Computed values

Formula	System	Theory	Remark	Result
H12Si108 model of a-Si:H with 10% H	reaction Si-Si + HBr → Si-Br + H-Si of one molecule with one Si-Si bond, at one 2.29 Å bond picked as typical, with the attacked Si bonded to 1 H and 3 Si, and the leaving Si to 4 Si at angles of 103°, 113° and 123° to the bond, at the transition state	r²SCAN+rVV10	a learned potential made the glass; the attacked bond doesn't fully break	imaginary wavenumber with the rest of the glass held still 374 cm-1; distance from the attacked Si to the leaving Si 2.37 Å; distance from the attacked Si to the molecule's Br 2.86 Å; distance from the molecule's Br to the transferred H 1.70 Å; distance from the leaving Si to the transferred H 1.87 Å
a-Zr2Al2O7	reaction Zr-O + H2 → Zr-H + H-O of one molecule with one Zr-O bond, at the barrier top, for one 2.23 Å bond chosen for a low TS, joining the attacked Zr (7 O neighbours) and the leaving O (3 Zr neighbours, at 87° and 146° to the bond)	r²SCAN+rVV10	a learned potential made the glass; other bonds change too	imaginary wavenumber with the rest of the glass held still 514 cm-1; distance from the attacked Zr to the leaving O 3.02 Å; distance from the attacked Zr to the molecule's attacking H 1.99 Å; distance from the molecule's attacking H to the transferred H 1.00 Å; distance from the leaving O to the transferred H 1.21 Å
a-Si2N2O	reaction Si-N + CH3OH → Si-OCH3 + H-N of one molecule with one Si-N bond, at the TS, attacked Si[1O, 3N] on a representative 1.75 Å bond, leaving N[3Si] at 87° and 134° to the bond	r²SCAN+rVV10	a learned potential made the glass; other bonds change too; the attacked bond doesn't fully break	imaginary wavenumber with the rest of the glass held still 1466 cm-1; distance from the attacked Si to the leaving N 1.88 Å; distance from the attacked Si to the molecule's O 1.87 Å; distance from the molecule's O to the transferred H 1.29 Å; distance from the leaving N to the transferred H 1.37 Å
amorphous SiBCN with 8% H (modelled as Si28B24N54C8H10)	reaction B-C + CH3OH → B-OCH3 + H-C of one molecule with one B-C bond, at one 1.6 Å bond picked as typical, with the attacked B bonded to 2 N and 1 C, and the leaving C to 2 B and 2 Si at angles of 92°, 118° and 121° to the bond, at the transition state	r²SCAN+rVV10	the glass is a bond-switching model	imaginary wavenumber with the rest of the glass held still 1183 cm-1; distance from the attacked B to the leaving C 1.92 Å; distance from the attacked B to the molecule's O 1.53 Å; distance from the molecule's O to the transferred H 1.23 Å; distance from the leaving C to the transferred H 1.35 Å
a-TiSi2O6	reaction Si-O + H2O → Si-OH + H-O of one molecule with one Si-O bond, at the saddle point for breaking a typical 1.61 Å bond between the Si under attack (4 O neighbors) and the leaving O (2 Si neighbors, bond angle 155°)	r²SCAN+rVV10	a learned potential made the glass; other bonds change too	imaginary wavenumber with the rest of the glass held still 366 cm-1; distance from the attacked Si to the leaving O 1.81 Å; distance from the attacked Si to the molecule's O 2.02 Å; distance from the molecule's O to the transferred H 1.39 Å; distance from the leaving O to the transferred H 1.09 Å
a-Nb2O5	reaction Nb-O + H2 → Nb-H + H-O of one molecule with one Nb-O bond, at one 1.88 Å bond picked for a low transition state and for a low product, with the attacked Nb bonded to 5 O, and the leaving O to 2 Nb at an angle of 99° to the bond, at the transition state	r²SCAN+rVV10	a learned potential made the glass; reducing the cations instead may be far more favourable; the attacked bond doesn't fully break	imaginary wavenumber with the rest of the glass held still 1111 cm-1; distance from the attacked Nb to the leaving O 2.08 Å; distance from the attacked Nb to the molecule's attacking H 1.95 Å; distance from the molecule's attacking H to the transferred H 0.96 Å; distance from the leaving O to the transferred H 1.29 Å
amorphous Si40C44H60 (SiC:H, [H] = 42 at.%)	reaction Si-Si + H2S → Si-SH + H-Si of one molecule with one Si-Si bond, at one 2.31 Å bond picked as typical, with the attacked Si bonded to 1 H, 2 C and 1 Si, and the leaving Si to 2 C and 2 Si at angles of 103°, 113° and 114° to the bond, at the transition state	r²SCAN+rVV10	the glass is a bond-switching model; other bonds change too	imaginary wavenumber with the rest of the glass held still 703 cm-1; distance from the attacked Si to the leaving Si 2.60 Å; distance from the attacked Si to the molecule's S 2.69 Å; distance from the molecule's S to the transferred H 2.09 Å; distance from the leaving Si to the transferred H 1.85 Å
porous organosilicate glass (SiCOH) with a CH3:Si ratio of 2:3 (Si27C18O45H54 model)	reaction Si-CH3 + HBr → Si-Br + CH4 of one molecule with one Si-CH3 bond, at one 1.84 Å bond picked for a low product, with the attacked Si bonded to 3 O and 1 C, and the leaving C to 3 H and 1 Si at angles of 110°, 111° and 111° to the bond, at the transition state	r²SCAN+rVV10	the glass is a bond-switching model	imaginary wavenumber with the rest of the glass held still 137 cm-1; distance from the attacked Si to the leaving C 2.40 Å; distance from the attacked Si to the molecule's Br 3.37 Å; distance from the molecule's Br to the transferred H 2.25 Å; distance from the leaving C to the transferred H 1.17 Å
a-SiOC (9 at.% C, H-free, Si42C10O64 supercell)	reaction Si-C + H2S → Si-SH + H-C of one molecule with one Si-C bond, at one 1.97 Å bond picked for a low product, with the attacked Si bonded to 3 O and 1 C, and the leaving C to 4 Si at angles of 100°, 110° and 111° to the bond, at the transition state	r²SCAN+rVV10	the glass is a bond-switching model; the highest of 2 saddles	imaginary wavenumber with the rest of the glass held still 249 cm-1; distance from the attacked Si to the leaving C 2.29 Å; distance from the attacked Si to the molecule's S 2.33 Å; distance from the molecule's S to the transferred H 1.80 Å; distance from the leaving C to the transferred H 3.18 Å
amorphous carbon-doped silicon oxide (SiCOH) with a methyl/Si molar ratio of one third (represented by Si30C10O55H30)	reaction Si-CH3 + CH3OH → Si-OCH3 + CH4 of one molecule with one Si-CH3 bond, at one 1.83 Å bond picked for a low product, with the attacked Si bonded to 3 O and 1 C, and the leaving C to 3 H and 1 Si at angles of 110°, 111° and 112° to the bond, at the transition state	r²SCAN+rVV10	the glass is a bond-switching model	imaginary wavenumber with the rest of the glass held still 1102 cm-1; distance from the attacked Si to the leaving C 2.08 Å; distance from the attacked Si to the molecule's O 1.78 Å; distance from the molecule's O to the transferred H 1.19 Å; distance from the leaving C to the transferred H 1.37 Å
a-ZrO2	reaction Zr-O + CH3OH → Zr-OCH3 + H-O of one molecule with one Zr-O bond, at the barrier top, for one 2.02 Å bond chosen for a low TS, joining the attacked Zr (6 O neighbours) and the leaving O (3 Zr neighbours, at 130° and 132° to the bond)	r²SCAN+rVV10	a learned potential made the glass; other bonds change too; the attacked bond doesn't fully break	imaginary wavenumber with the rest of the glass held still 451 cm-1; distance from the attacked Zr to the leaving O 2.21 Å; distance from the attacked Zr to the molecule's O 2.43 Å; distance from the molecule's O to the transferred H 1.27 Å; distance from the leaving O to the transferred H 1.16 Å
amorphous MgSiO3	reaction Si-O + H2 → Si-H + H-O of one molecule with one Si-O bond, at one 1.56 Å bond picked for a low transition state, with the attacked Si bonded to 4 O, and the leaving O to 1 Si and 1 Mg at an angle of 144° to the bond, at the transition state	r²SCAN+rVV10	a learned potential made the glass; the attacked bond doesn't fully break	imaginary wavenumber with the rest of the glass held still 538 cm-1; distance from the attacked Si to the leaving O 1.66 Å; distance from the attacked Si to the molecule's attacking H 2.06 Å; distance from the molecule's attacking H to the transferred H 1.34 Å; distance from the leaving O to the transferred H 1.05 Å